Computed values

## InGaAl2S6 [Cm], (010) surface, 5.5 Å film
GGA-PBEsol results
E_vac − E_VBM: 6.06 eV